Simulation summary

BiTeCl in P63mc, no. 186, +0.75% uniaxial strain along [0001] | MACE-MPA-0+D3(BJ) (machine-learned potential) | lowest optical phonon frequency at Γ (imaginary shown as negative) 23.48 cm-1
LiSbOS in R3m | SevenNet-l3i5 (machine-learned potential) | lowest optical phonon frequency at Γ (imaginary shown as negative) -169.2 cm-1
rock-salt SnSb, +0.5% uniaxial strain along [001] | LDA | lowest optical phonon frequency at Γ (imaginary shown as negative) 75.02 cm-1
Al2PAs in P3m1 | PBEsol | lowest optical phonon frequency at Γ (imaginary shown as negative) 82.58 cm-1 | ε∞ (isotropic average) 8.952 | orientationally averaged refractive index in the long-wavelength limit 2.992